Simulation summary

* a Ga vacancy with added H near the interface of amorphous SiO2 on amorphous InGaZnO4 (model 2), 2.4 Å into the amorphous InGaZnO4 from interface 1: r²SCAN (remark: one site in one model; the defect moves or rebonds away from this site; includes a wider rearrangement of the stack; not checked against measurements) hydrogen binding energy with respect to interstitial H 5.0 Å into amorphous InGaZnO4 (positive = bound), Fermi level at the conduction-band minimum of amorphous InGaZnO4 1.07 eV